interstitial-type C defect near the boundary of non-crystalline HfO2 on non-crystalline InGaZn4O7, 4.5 Å into the amorphous InGaZn4O7 from interface 2, bonded to 3 O at charge +4, bonded to 1 Ga + 2 O at charge +2 / r2SCAN (remark: one site in one model; one charge is only metastable; the glass itself may hold the carrier; includes a wider rearrangement of the stack; the defect moves or rebonds away from this site; not converged with the cell's size; the same calculation in HSE06 missed its lab check) / defect level (+4/+3) above E_V of a-InGaZn4O7: 1.64 eV
an O vacancy with added N near the interface of amorphous Al2O3 on amorphous InGaZn4O7, 2.2 Å into the amorphous InGaZn4O7 from interface 1 / HSE06 (remark: one site in one model; the defect moves or rebonds away from this site; includes a wider rearrangement of the stack; this method missed its lab check) / defect level (+5/+4) above E_V of a-InGaZn4O7: 1.15 eV / defect level (+4/0) above E_V of a-InGaZn4O7: 1.43 eV